First-principles data

AlScCl$_6$ (space group R3, rhombohedral)
functional: DFT (LDA)
bulk modulus K: 24 GPa

BSi$_2$As (space group I$\bar{4}$2d, tetragonal)
functional: PET-MAD-S 1.6 (machine-learned potential)
bulk modulus K: 107 GPa

Zr$_6$NO$_2$ (space group Pnnm, orthorhombic)
functional: DFT-PBEsol
bulk modulus K: 171 GPa

GaInLa$_2$ (space group P4/mmm, tetragonal)
functional: PET-OMat-S (machine-learned potential)
bulk modulus K: 49 GPa

Co2SnGe (space group P21/c)
functional: DFT-PBEsol
bulk modulus K: 151 GPa

In$_3$P$_2$Sb (space group Pmm2, orthorhombic)
functional: PET-OMat-S (machine-learned potential)
bulk modulus K: 48 GPa

Ga$_9$Ca$_2$Sr (space group R$\bar{3}$m, rhombohedral)
functional: DFT-PBEsol
bulk modulus K: 53 GPa

La6Ag3Au (space group Amm2)
functional: MACE-MPA-0 (machine-learned potential)
bulk modulus K: 39 GPa

W$_2$TaZrC$_4$ (space group P2$_1$/m, monoclinic)
functional: DFT-PBEsol
bulk modulus K: 325 GPa

Ir$_2$Ti$_2$Ca (space group I4/mmm, tetragonal)
functional: DFT-PBEsol
bulk modulus K: 138 GPa

Zn$_4$CdSe$_4$Te (space group I$\bar{4}$m2, tetragonal)
functional: DFT-PBEsol
bulk modulus K: 59 GPa

YLaCa$_2$ (space group P4mm, tetragonal)
functional: DFT-PBEsol
bulk modulus K: 25 GPa

Sc2AsPO6 (space group R3m)
functional: DFT-PBEsol
bulk modulus K: 91 GPa

Ga$_3$Rh$_2$IrFe$_3$Ti$_2$Hf (space group Cm, monoclinic)
functional: MACE-MPA-0 (machine-learned potential)
bulk modulus K: 186 GPa

NiNb$_2$Ge$_2$ (space group C2/m, monoclinic)
functional: DFT-PBEsol
bulk modulus K: 196 GPa

In$_2$Ag$_3$AuNi$_6$ (space group P3m1, trigonal)
functional: DFT-PBEsol
bulk modulus K: 134 GPa

MgZr3Ir2NiAl2 (space group Amm2)
functional: SevenNet-0 (machine-learned potential)
bulk modulus K: 123 GPa

Sr2SI2 (space group C2/m)
functional: rev-vdW-DF2
bulk modulus K: 19 GPa

AuNaC$_2$ (space group P4/mmm, tetragonal)
functional: SOGGA
bulk modulus K: 53 GPa

Cu$_9$NiLi$_2$ (space group P$\bar{3}$m1, trigonal)
functional: DFT (r2SCAN)
bulk modulus K: 129 GPa

Al$_3$Zn$_2$LiNi$_3$Sc$_3$ (space group Imm2, orthorhombic)
functional: DFT-PBEsol
bulk modulus K: 111 GPa

IrLa$_6$Te$_2$ (space group P$\bar{6}$2m, hexagonal)
functional: DFT (r2SCAN)
bulk modulus K: 52 GPa

NiPd7B4 (space group Cm)
functional: MACE-MPA-0 (machine-learned potential)
bulk modulus K: 175 GPa

SnZr$_3$O$_8$ (space group P$\bar{4}$3m, cubic)
functional: MACE-MPA-0 (machine-learned potential)
bulk modulus K: 220 GPa